thermal atomic layer deposition of Mo on Mo(110) using MoOCl3, NH3 and H2, pulsed in that order (doses: 10 Pa for 2 s then 100 Pa for 10 s then 100 Pa for 10 s, with 5 s purges) was studied in a mean-field microkinetic model on optB88-vdW//rev-vdW-DF2 (worse than guessing on published processes) (remark: this model missed its lab check; saturation is unsure, as dense layers rebuild the surface; self-limited growth, with solid Mo2N favoured; growth that counts as self-limited may still rise with the dose), where its net GPC (Mo, 400 °C) equals 0.39 atoms/nm².
MoOCl4/SiH3Cl thermal ALD of MoSi2 (MoOCl4 dosed first) on Si-terminated t-MoSi2(112) (t = tetragonal) (doses: 10 Pa for 2 s then 100 Pa for 10 s, with 5 s purges) was studied in a mean-field microkinetic model on optB88-vdW//rev-vdW-DF2 (worse than guessing on published processes) (remark: this model missed its lab check; some by-products' volatility is assumed; saturation is unsure, as dense layers rebuild the surface; no growth of MoSi2, with solid SiO2 favoured; that may be false, as this functional puts deposition too far uphill), where its net GPC (Mo, 100 °C) equals 0.00 atoms/nm², its net GPC (Si, 100 °C) equals 0.00 atoms/nm², its net GPC (Mo, 300 °C) equals 0.00 atoms/nm², its net GPC (Si, 300 °C) equals 0.00 atoms/nm², its net GPC (Mo, 400 °C) equals 0.00 atoms/nm² and its net GPC (Si, 400 °C) equals 0.00 atoms/nm².
thermal ALD of Mo3Si on Si-terminated Mo3Si(110) from MoH2Cp2, then SiH4, then H2 (doses: 10 Pa for 2 s then 100 Pa for 10 s then 100 Pa for 10 s, with 5 s purges) was studied in a mean-field microkinetic model on rev-vdW-DF2 (worse than guessing on published processes) (remark: this model missed its lab check; growth from the precursor alone may be false; the model has no sink for the precursor's carbon, so any that stays limits growth; no growth of Mo3Si, with solid SiC favoured; that may be false, as this functional puts deposition too far uphill), where its net GPC (Mo, 100 °C) equals 0.00 atoms/nm², its net GPC (Si, 100 °C) equals 0.00 atoms/nm², its net GPC (Mo, 200 °C) equals 0.00 atoms/nm², its net GPC (Si, 200 °C) equals 0.00 atoms/nm², its net GPC (Mo, 300 °C) equals 0.00 atoms/nm² and its net GPC (Si, 300 °C) equals 0.00 atoms/nm².